Computed values

| formula | symmetry | case | functional | remark | result |
|---|---|---|---|---|---|
| Sn$_3$S$_5$Se | #156 | P$_{Se}$ center, 1 out of 4 | PBE+D3(BJ) | doubtful: the moment doesn't fit the electron count, so bands are partly filled on this k-mesh | net spin moment of the cell 0.778 μB; largest spin moment on one atom 0.152 μB |
| Li2HfO3 | C2/m | - | LDA | - | shortest distance between two atoms 1.882 Å |
| ZnCd$_3$O$_4$ | #215 | In$_{Zn}$ center, 1 out of 4 | r²SCAN | doubtful | substitution energy -0.5 eV |
| CoPt | - | film, in (110) orientation,, approximately 11 Å thick, with Al on the outermost Pt sites | PBEsol | - | magnetic moment 0.8 μB/atom |
| InCu3O2 | R-3m | (0001) surface, 6.5 Å film | PBE | - | electron affinity 3.7 eV |
| SnHfS2Se2 | P3m1 | - | PBE+D3(BJ) | - | lattice constant a 3.705 Å; lattice constant c 11.98 Å; density 6.054 g/cm³; mean distance to the nearest neighbour 2.610 Å; mean distance from Se to its 3 nearest neighbours 2.685 Å |
| ZrSi2-type hafnium disilicide | - | (001)-oriented surface, 7.3 Å thick | PBEsol | - | mean distance to the nearest neighbour 2.512 Å; distance between the film's outermost nuclei 5.701 Å; shortest distance between two atoms 2.388 Å |
| In$_4$AlAs$_4$Sb | #8 | neutral Sb$_{i}$ center, 30 atoms per supercell | PBEsol | - | largest shift of a host atom 1.912 Å |
| AgAl$_3$ | #123 | -1% biaxial strain in the (001) plane | MS2 | - | density of states within about 0.4 eV of the Fermi level 0.314 states/eV per atom |
| lautite (CuAsS) | - | (100)-oriented surface, 11.3 Å thick | rSCAN | doubtful: it includes the strain energy of another functional's geometry | surface energy 0.5 J/m2 |
| NiCuAl$_5$ | #160 | In$_{Al}$ center (site 3 of 5), 1 out of 20 | PBEsol | - | density of states within about 0.4 eV of the Fermi level 0.392 states/eV per atom |
| Ta$_3$Nb$_2$C$_5$ | #12 | neutral V$_{C}$ center (site 1 of 3), supercell size: 30 atoms, reference: pure elements | PBE | doubtful: it includes the strain energy of another functional's geometry | formation energy 0.4 eV |
| Mg5Zn2O7 | P-1 | neutral Zn vacancy, 28-atom cell | PBE+D3(BJ) | - | net spin moment of the cell 2 μB; largest spin moment on one atom 0.345 μB |
| wurtzite indium mononitride | - | (10-10)-oriented surface, 6.2 Å thick | PW91 | - | ionization potential 5.2 eV |
| vanadium monophosphide (VP) | - | film, in (10-10) orientation,, approximately 8 Å thick, with As on the outermost P sites | PBE | - | density of states within about 0.2 eV of the Fermi level 0.820 states/eV per atom; spin polarisation near the Fermi level 2.57 %; largest spin moment on one atom 0.777 μB |
| beta-tin Si | I41/amd | - | WC | - | density of states within about 0.4 eV of the Fermi level 0.357 states/eV per atom |
| NbWSe$_4$ | #187 | Cl$_{Se}$ center (next to 3 W), doped with 25% chlorine | optB88-vdW | - | density of states within about 0.4 eV of the Fermi level 0.769 states/eV per atom |
| LuScTa$_2$O$_8$ | #8 | - | rSCAN | - | hole mass (harmonic mean over directions) 7.787 m_e |
| VSiC$_2$ | #186 | - | PBEsol | - | density of states within about 0.4 eV of the Fermi level 0.533 states/eV per atom |
| Li2HCl | R-3m | (11-20) surface, 8.3 Å film | r²SCAN | - | surface energy 0.3 J/m2 |
| hexagonal tantalum disilicide | - | (11-20)-oriented surface, 8.7 Å thick | LDA | doubtful: it includes the strain energy of another functional's geometry | surface energy 2.4 J/m2 |
| LaFe4P12 | Im-3 | Se substituting for P, 1 in 24 | PBE | doubtful | density of states within about 0.4 eV of the Fermi level 0.175 states/eV per atom |
| hexagonal MnCoGe | #194 | (11-20)-oriented surface, 8.2 Å thick | PBE | - | magnetic moment 1.3 μB/atom |
| rock-salt rubidium chloride | - | (001)-oriented surface, 13.1 Å thick | r²SCAN+D3(BJ) | doubtful: it includes the strain energy of another functional's geometry | surface energy 0.2 J/m2 |